DFT results

According to DD-RSH-CAM, Ge on the Al site (GeAl) in rhombohedral AlF₃ (remark: this method missed its lab check) has a highest stable charge of 1 e and a lowest stable charge of -1 e.

At the ωB97M-V//ωB97X-D3(BJ) level, gaseous NiBr(NH2) (name: amidobromonickel) (remark: a ground state's spin is unsure; spin-contaminated; lacks the spin-orbit correction) shows a change in the cation's energy on relaxing from the neutral's geometry of -0.22 eV.

According to r2SCAN+rVV10, the etch step (*Ge)(*GeH)(*Si)Si(OH) + H2O(g) → (*Ge)(*Si)Si(OH)2 + *GeH2 (H2O breaking the Si-Ge dimer bond) on OH/H-terminated Si₀.₅Ge₀.₅(100) (OH on Si and H on Ge in each dimer, alternating sides of the row) (at the Si that starts bonded to O at 1.66, Si at 2.36, Ge at 2.40 and Ge at 2.46 Å, whose 2.46 Å bond breaks, 1.22 nm² cell) (remark: its k-points omit Γ, so the gap may be too wide; one random arrangement of the alloy) has a calculated gap of the thin slab with its surface states (before the step) of 1.49 eV, a calculated gap of the thin slab with its surface states (at the transition state) of 1.47 eV and a calculated gap of the thin slab with its surface states (with the products adsorbed) of 1.55 eV.

According to r2SCAN ΔSCF on r2SCAN+rVV10 geometries, a C atom (bonded to H, C and S; C-C 1.39 Å, C-S 1.70 Å) of intact adsorbed thiophene on pristine α-Al₂O₃(0001) (coverage 0.73 per nm²) (remark: not checked against measurements) has a core-level C 1s binding-energy shift (relative to C bonded to H, C and S in gaseous thiophene) of 0.25 eV, an initial-state part of the C 1s shift (relative to C bonded to H, C and S in gaseous thiophene) of 1.33 eV and a final-state (screening) part of the C 1s shift (relative to C bonded to H, C and S in gaseous thiophene) of -1.08 eV.